First-principles data

Sn5In6 (C2/m) | r²SCAN | hyperbolic spectral bandwidth Δ(ħω): 0.00 eV | mean imaginary part of the interband dielectric function from 800 to 2500 nm: 86
GaZnSm (P63/mmc) | r²SCAN | hyperbolic spectral bandwidth Δ(ħω): 0.02 eV | mean imaginary part of the interband dielectric function from 800 to 2500 nm: 34
SrGa2Al6 (P4/mmm) | r²SCAN | hyperbolic spectral bandwidth Δ(ħω): 0.00 eV | mean imaginary part of the interband dielectric function from 800 to 2500 nm: 50
Ti8C3As2N3 (P-3m1) | r²SCAN | hyperbolic spectral bandwidth Δ(ħω): 0.00 eV | mean imaginary part of the interband dielectric function from 800 to 2500 nm: 49
SnPd3Mg2 (R-3m) | r²SCAN | hyperbolic spectral bandwidth Δ(ħω): 0.00 eV | mean imaginary part of the interband dielectric function from 800 to 2500 nm: 49
TlLi2 (Cmcm) | r²SCAN | hyperbolic spectral bandwidth Δ(ħω): 0.00 eV | mean imaginary part of the interband dielectric function from 800 to 2500 nm: 22
In2BiSe4 (Imma) | r²SCAN+rVV10 | hyperbolic spectral bandwidth Δ(ħω): 0.00 eV | mean imaginary part of the interband dielectric function from 800 to 2500 nm: 2.2
PdZrMgSc (P4mm) | r²SCAN | hyperbolic spectral bandwidth Δ(ħω): 0.00 eV | mean imaginary part of the interband dielectric function from 800 to 2500 nm: 44
Ga2RhMg3 (Immm) | r²SCAN | hyperbolic spectral bandwidth Δ(ħω): 0.00 eV | mean imaginary part of the interband dielectric function from 800 to 2500 nm: 30
Zn2Ag2Mg (P4/mbm) | r²SCAN | hyperbolic spectral bandwidth Δ(ħω): 0.00 eV | mean imaginary part of the interband dielectric function from 800 to 2500 nm: 51
Fe4Al3 (I4/mmm) | r²SCAN | hyperbolic spectral bandwidth Δ(ħω): 0.00 eV | mean imaginary part of the interband dielectric function from 800 to 2500 nm: 47
Pd6NiTa (I4/mmm) | r²SCAN | hyperbolic spectral bandwidth Δ(ħω): 0.00 eV | mean imaginary part of the interband dielectric function from 800 to 2500 nm: 51
Zn2Au2Sb (I4/mmm) | r²SCAN | hyperbolic spectral bandwidth Δ(ħω): 0.00 eV | mean imaginary part of the interband dielectric function from 800 to 2500 nm: 39
La5PdIn2 (Pbam) | r²SCAN | hyperbolic spectral bandwidth Δ(ħω): 0.00 eV | mean imaginary part of the interband dielectric function from 800 to 2500 nm: 43
NbNi3Zn2 (P4/mmm) | r²SCAN | hyperbolic spectral bandwidth Δ(ħω): 0.00 eV | mean imaginary part of the interband dielectric function from 800 to 2500 nm: 43
Ga2In3Sr (Immm) | r²SCAN | hyperbolic spectral bandwidth Δ(ħω): 0.00 eV | mean imaginary part of the interband dielectric function from 800 to 2500 nm: 51
PtNa6Ge2 (R-3m) | r²SCAN | hyperbolic spectral bandwidth Δ(ħω): 0.71 eV | mean imaginary part of the interband dielectric function from 800 to 2500 nm: 19
Ga3Pt2Y (P6/mmm) | r²SCAN | hyperbolic spectral bandwidth Δ(ħω): 0.00 eV | mean imaginary part of the interband dielectric function from 800 to 2500 nm: 29
GaZn2NiLa (Imm2) | r²SCAN | hyperbolic spectral bandwidth Δ(ħω): 0.00 eV | mean imaginary part of the interband dielectric function from 800 to 2500 nm: 44
Ga8Pd2Ni (C2/m) | r²SCAN | hyperbolic spectral bandwidth Δ(ħω): 0.00 eV | mean imaginary part of the interband dielectric function from 800 to 2500 nm: 56
SnAlNb6 (Amm2) | r²SCAN | hyperbolic spectral bandwidth Δ(ħω): 0.00 eV | mean imaginary part of the interband dielectric function from 800 to 2500 nm: 53
Pd12Zr3Sc (P4/mmm) | r²SCAN | hyperbolic spectral bandwidth Δ(ħω): 0.00 eV | mean imaginary part of the interband dielectric function from 800 to 2500 nm: 6.7
FeCo2Ir (P4/mmm) | r²SCAN | hyperbolic spectral bandwidth Δ(ħω): 0.00 eV | mean imaginary part of the interband dielectric function from 800 to 2500 nm: 38
Ti3GeN2 (P63/mmc) | r²SCAN | hyperbolic spectral bandwidth Δ(ħω): 0.00 eV | mean imaginary part of the interband dielectric function from 800 to 2500 nm: 58
PdMg5 (P4/mmm) | r²SCAN | hyperbolic spectral bandwidth Δ(ħω): 0.00 eV | mean imaginary part of the interband dielectric function from 800 to 2500 nm: 53
Sn3PdMg (C2/m) | r²SCAN | hyperbolic spectral bandwidth Δ(ħω): 0.00 eV | mean imaginary part of the interband dielectric function from 800 to 2500 nm: 58
RuNiLa (Imma) | r²SCAN | hyperbolic spectral bandwidth Δ(ħω): 0.00 eV | mean imaginary part of the interband dielectric function from 800 to 2500 nm: 49
Mg2Pt3Sb (R-3m) | r²SCAN | hyperbolic spectral bandwidth Δ(ħω): 0.00 eV | mean imaginary part of the interband dielectric function from 800 to 2500 nm: 32
ZnPdSc2 (P4/mmm) | r²SCAN | hyperbolic spectral bandwidth Δ(ħω): 0.00 eV | mean imaginary part of the interband dielectric function from 800 to 2500 nm: 20
Sn2AgPt9 (P4/mmm) | r²SCAN | hyperbolic spectral bandwidth Δ(ħω): 0.00 eV | mean imaginary part of the interband dielectric function from 800 to 2500 nm: 39
Zn6Cu5Ni (Immm) | r²SCAN | hyperbolic spectral bandwidth Δ(ħω): 0.00 eV | mean imaginary part of the interband dielectric function from 800 to 2500 nm: 14
Y3Pt4Si4 (Immm) | r²SCAN | hyperbolic spectral bandwidth Δ(ħω): 0.00 eV | mean imaginary part of the interband dielectric function from 800 to 2500 nm: 31